HISS run on F on O's site in amorphous InGaZnO4, at an O site originally bonded to Ga at 1.82 Å, In at 2.10 Å, In at 2.11 Å (remark: a learned potential made the glass; not checked against measurements; one site in one model; includes a lasting rearrangement of the glass) finished: (-/+) transition level below the conduction band = -0.65 eV